DFT results

[DD-PBE0 on HSE06 geometries] GaN (gallium(III) nitride), nearest-neighbor As(N)–Li(Ga) pair, charge +1, spin 1/2, about C1 symmetry, nucleus: Ga with 4 N at 1.93 to 1.97 Å and 1 Li at 2.58 Å, 4.12 Å from the atom with the most spin (remark: a lower, rearranged state exists): quadrupole coupling eQVzz/h of ⁶⁹Ga = 7.79 MHz, net spin on the atom (in its Voronoi cell) = 0.003 electrons